YSc2TlN in P4/mmm
functional: DFT-r2SCAN
density: 6.86 g/cm³
cohesive energy: 4.95 eV/atom
states at Fermi level: 0.459 per eV per atom

TaMoTe2S2 in P-3m1
functional: optB86b-vdW
density: 7.47 g/cm³
energy above competing phases: 41 meV/atom
states at Fermi level: 0.58 per eV per atom

CaY4Bi5 in I4/m
functional: DFT-r2SCAN
density: 7.46 g/cm³
energy above competing phases: 22 meV/atom
cohesive energy: 4.07 eV/atom
states at Fermi level: 0.26 per eV per atom

CaAgAsS3 in P213
functional: DFT-r2SCAN
density: 3.43 g/cm³
energy above competing phases: 8 meV/atom
cohesive energy: 3.71 eV/atom

KNbB2O6 in Cmc21
functional: DFT-r2SCAN
density: 2.81 g/cm³
energy above competing phases: 70 meV/atom
cohesive energy: 6.30 eV/atom

SrTi3O7 in P21/m
functional: DFT-r2SCAN
density: 3.78 g/cm³
energy above competing phases: 51 meV/atom
cohesive energy: 6.58 eV/atom

Ba8MgMn3O12 in Pm
functional: r²SCAN+U
density: 5.81 g/cm³
energy above competing phases: 48 meV/atom

Ni7Ge3 in C2/m
functional: DFT-r2SCAN
density: 9.21 g/cm³
energy above competing phases: 38 meV/atom
cohesive energy: 4.64 eV/atom
states at Fermi level: 0.49 per eV per atom

LaZnAsTe in P3m1
functional: r²SCAN+rVV10
density: 5.95 g/cm³
energy above competing phases: 94 meV/atom
cohesive energy: 3.98 eV/atom

Mg2FeRu3Os2Si8 in P-1
functional: r²SCAN+rVV10
density: 7.67 g/cm³
energy above competing phases: 10 meV/atom
cohesive energy: 5.77 eV/atom

Ti6RuTe2 in P-62m
functional: DFT-r2SCAN
density: 6.66 g/cm³
energy above competing phases: 110 meV/atom
cohesive energy: 4.80 eV/atom
states at Fermi level: 0.85 per eV per atom

Sr10Mg9Si10 in P-4
functional: DFT-r2SCAN
density: 2.96 g/cm³
energy above competing phases: 57 meV/atom
cohesive energy: 3.18 eV/atom
states at Fermi level: 0.30 per eV per atom

Mg2Pd2PtBi in P4/nmm
functional: DFT-r2SCAN
density: 10.05 g/cm³
cohesive energy: 3.82 eV/atom
states at Fermi level: 0.309 per eV per atom

Mn5Ge2Si in Cmcm
functional: DFT-r2SCAN
density: 6.90 g/cm³
energy above competing phases: 4 meV/atom
cohesive energy: 3.82 eV/atom
states at Fermi level: 0.38 per eV per atom

Y2C (yttrium hypocarbide) in R-3m
functional: DFT-PBEsol
density: 4.71 g/cm³
states at Fermi level: 0.63 per eV per atom

Pt4Sn3Ge in P63/mmc
functional: DFT-r2SCAN
density: 12.78 g/cm³
cohesive energy: 5.05 eV/atom
states at Fermi level: 0.284 per eV per atom

LaZnSbO in P4/nmm
functional: r²SCAN+rVV10
density: 6.73 g/cm³
energy above competing phases: -76 meV/atom
cohesive energy: 4.85 eV/atom

LaY2Ni2CuSi5Se in Pmmn
functional: DFT-r2SCAN
density: 5.65 g/cm³
energy above competing phases: 42 meV/atom
cohesive energy: 5.23 eV/atom
states at Fermi level: 0.24 per eV per atom

Rb4MgW2O6F6 in R-3m
functional: DFT-r2SCAN
density: 5.47 g/cm³
energy above competing phases: 25 meV/atom
cohesive energy: 5.12 eV/atom

CrNiP2 in P63/mmc
functional: DFT-r2SCAN
density: 5.72 g/cm³
energy above competing phases: 106 meV/atom
cohesive energy: 4.16 eV/atom
states at Fermi level: 0.40 per eV per atom

ZnSbO3Cl in R-3
functional: r²SCAN+rVV10
density: 3.65 g/cm³
energy above competing phases: 191 meV/atom
cohesive energy: 3.81 eV/atom

Bi6Zn2Te4Se2S5 in P3m1
functional: r²SCAN+rVV10
density: 6.87 g/cm³
energy above competing phases: 84 meV/atom
cohesive energy: 3.02 eV/atom

ferrous pseudobrookite (FeTi2O5)
functional: DFT-r2SCAN
density: 4.20 g/cm³
energy above competing phases: 17 meV/atom
cohesive energy: 6.37 eV/atom

NiSiF6 (nickel(II) hexafluorosilicate) in R-3
functional: r²SCAN+U
density: 3.86 g/cm³
energy above competing phases: -25 meV/atom